Computed values

formula & space group & case & method & remark & result \\
\hline
cubic MnSb2 (manganese diantimonide) & Pa-3 & (111) surface plane, slab thickness = 3.7 Å & PBEsol & - & average distance from each atom to its closest neighbor 2.795 Å; film thickness (nucleus to nucleus) 1.828 Å; smallest interatomic separation 2.795 Å \\
tetragonal CeRu4Sn6 & I-42m & (100) surface plane, slab thickness = 10.3 Å & r²SCAN & - & average distance from each atom to its closest neighbor 2.652 Å; film thickness (nucleus to nucleus) 9.288 Å; smallest interatomic separation 2.573 Å \\
CrIr5 & - & (10-10) thin film, ~12 Å slab cut parallel to {11-20} of the hexagonal parent structure, with Rh occupying the outermost Ir sites & PBEsol & - & average distance from each atom to its closest neighbor 2.585 Å; thickness excluding van der Waals radii 10.68 Å; d_NN between a substituted site and the rest of the film 2.532 Å \\
monoclinic HfSSe & Cm & nanosheet, 1 layer thick & HSE06+D3 & - & average distance from each atom to its closest neighbor 2.574 Å; thickness excluding van der Waals radii 3.236 Å; cell parameter a 3.684 Å; b-axis length 31.86 Å \\
CsInBr3 & P-1 & (010) surface, 22.5 Å film & HSE06 & - & average distance from each atom to its closest neighbor 2.797 Å; film thickness (nucleus to nucleus) 20.76 Å; smallest interatomic separation 2.553 Å \\
La5Ag4Al & P4/mmm & (110) surface, 10.6 Å film & r²SCAN & - & average distance from each atom to its closest neighbor 3.142 Å; film thickness (nucleus to nucleus) 8.293 Å; smallest interatomic separation 3.107 Å \\
beta-YF3-type gadolinium fluoride & - & (010) surface plane, slab thickness = 7.0 Å & PBEsol & - & average distance from each atom to its closest neighbor 2.281 Å; film thickness (nucleus to nucleus) 6.018 Å; smallest interatomic separation 2.250 Å \\
B2 uranium arsenide & - & (110) surface plane, slab thickness = 14.6 Å & PBEsol & - & average distance from each atom to its closest neighbor 2.946 Å; film thickness (nucleus to nucleus) 12.42 Å; smallest interatomic separation 2.871 Å \\
NiAu2Zn3 & - & (101) thin film, thickness t ≈ 9 Å (ordered-cell indices), Pt substitution at the outermost Au sites & PBEsol & - & average distance from each atom to its closest neighbor 2.498 Å; thickness excluding van der Waals radii 7.294 Å; d_NN between a substituted site and the rest of the film 2.506 Å \\
Nb8Mo & I4/mmm & (110) surface, 13.8 Å film & r²SCAN & - & average distance from each atom to its closest neighbor 2.780 Å; film thickness (nucleus to nucleus) 11.47 Å; smallest interatomic separation 2.710 Å \\
tetragonal Ti4TaAl5 & P4/mmm & (101) surface plane, slab thickness = 8.3 Å & r²SCAN & - & average distance from each atom to its closest neighbor 2.725 Å; film thickness (nucleus to nucleus) 7.597 Å; smallest interatomic separation 2.632 Å \\
r-TiAl2 & - & (001) surface plane, slab thickness = 12.1 Å & r²SCAN & - & average distance from each atom to its closest neighbor 2.723 Å; film thickness (nucleus to nucleus) 10.24 Å; smallest interatomic separation 2.686 Å \\
tetragonal Ti2Fe & I4/mmm & (001) surface plane, slab thickness = 9.4 Å & r²SCAN & doubtful & average distance from each atom to its closest neighbor 2.525 Å; film thickness (nucleus to nucleus) 7.632 Å; smallest interatomic separation 2.475 Å \\
orthorhombic CrIrCo2 & Cmcm & (001) surface plane, slab thickness = 8.0 Å & PBEsol & doubtful & average distance from each atom to its closest neighbor 2.438 Å; film thickness (nucleus to nucleus) 6.031 Å; smallest interatomic separation 2.424 Å \\
monoclinic SnZnO2 & Pm & (010) surface plane, slab thickness = 8.5 Å & r²SCAN & - & average distance from each atom to its closest neighbor 1.984 Å; film thickness (nucleus to nucleus) 7.122 Å; smallest interatomic separation 1.885 Å \\
orthorhombic ZrTa2C & Cmmm & (100) surface plane, slab thickness = 7.2 Å & r²SCAN & - & average distance from each atom to its closest neighbor 2.199 Å; film thickness (nucleus to nucleus) 5.107 Å; smallest interatomic separation 2.124 Å \\